r²SCAN+rVV10 gives PdC6N2H18Cl2 (space group C2/m, monoclinic) a theoretical band gap of 2.53 eV. HSE gives Bi3MnO6 (space group Cmc21, orthorhombic) a theoretical band gap of 1.91 eV. HSE gives Hg3IrK2O6 (space group C2/m, monoclinic) a theoretical band gap of 0.63 eV. HSE predicts that BiNiO6Rh (space group P42nm, tetragonal) has a theoretical band gap of 1.11 eV. r²SCAN+rVV10 predicts that Ho2Li3Te6Y (space group C2/m, monoclinic) (remark: 4f levels left out) has a theoretical band gap of 1.25 eV. HSE gives AgKNaSb (space group P21/m, monoclinic) a theoretical band gap of 1.37 eV. HSE predicts that O4PbPt (space group C2/m, monoclinic) has a theoretical band gap of 2.27 eV. HSE gives NaAgRhF6 (space group P42nm) a theoretical band gap of 0.80 eV. r²SCAN gives As2Cr (space group Pnnm, orthorhombic) a theoretical band gap of 0.00 eV. HSE gives BaIn2Nd2O7 (space group P42/mnm, tetragonal) (remark: 4f levels left out) a theoretical band gap of 4.03 eV. r²SCAN gives TiTaNb2 (space group P4/mmm) a theoretical band gap of 0.00 eV. HSE predicts that BNaO4Zn2 (space group I-42m, tetragonal) has a theoretical band gap of 4.37 eV. HSE gives Bi2O4Sr (space group R-3m, rhombohedral) a theoretical band gap of 3.19 eV. r²SCAN predicts that AsBa2In2Sn2 (space group C2/m, monoclinic) has a theoretical band gap of 0.00 eV. HSE gives C11H10F2O2 (space group P-1, triclinic) a theoretical band gap of 3.29 eV. HSE predicts that O3SeSr (space group P21/c, monoclinic) has a theoretical band gap of 5.90 eV. r²SCAN+rVV10 predicts that C11H11Cl2N3O3 (space group P-1, triclinic) has a theoretical band gap of 2.77 eV. r²SCAN predicts that TiNb2B4 (space group Immm) has a theoretical band gap of 0.00 eV. HSE gives AuSiY (space group Pmmm, orthorhombic) a theoretical band gap of 0.00 eV. HSE gives AgBr5Pd (space group C2/c, monoclinic) a theoretical band gap of 0.20 eV. r²SCAN gives Au3Ba3In8 (space group C2/m, monoclinic) a theoretical band gap of 0.00 eV. HSE gives In2K2OSb2 (space group C2/m, monoclinic) a theoretical band gap of 1.06 eV. r²SCAN+U gives Ag3Cl6I2Pu (space group C2/m, monoclinic) a theoretical band gap of 0.00 eV. HSE predicts that Cs4KO12Pu3 (space group Immm, orthorhombic) has a theoretical band gap of 2.15 eV.